Calculated properties

PtNi2Fe (space group P4/mmm) by r2SCAN meta-GGA => field gradient Vzz (Pt) 0.16 ×10²¹ V/m², field gradient's asymmetry (Pt) 0.00
Al4Cu2Ir (space group Cmmm) by r2SCAN meta-GGA => field gradient Vzz (Ir) 7.88 ×10²¹ V/m², field gradient's asymmetry (Ir) 0.37, quadrupole coupling size (Ir) 155 MHz, highest NQR line (Ir) 79.5 MHz
wurtz-stannite GaCd2AgS4, Mn_{Ga}, in the growth that favours it most by r2SCAN with HSE06 band edges => formation energy with Fermi level at valence band top (charge +2) 0.11 eV, formation energy with Fermi level at valence band top (charge +1) 0.13 eV, formation energy with Fermi level at valence band top (charge 0) 0.62 eV
Cd2BiAg3O6 (space group C2/m), V_{Bi}×, Bi-rich by r2SCAN meta-GGA (remark: ends as Ag on Bi's site beside a vacancy of Ag) => change of net moment 0.0 μB